Compound & Symmetry & Method & Remark & Formation energy [eV/atom] \\
\hline
BaZnBiSb & I4/mmm & r²SCAN+SOC & doubtful: it includes the strain energy of another functional's geometry & -0.7 \\
PbSi$_{6}$CGe$_{6}$ & R3m, no. 160 & DFT (PBEsol) & - & 0.3 \\
PbCd$_{3}$Sn$_{4}$Se$_{2}$Te$_{6}$ & Pm, no. 6 & DFT (PBEsol) & - & -0.3 \\
HfFe4Ag & F-43m & DFT (PBEsol) & - & -0.1 \\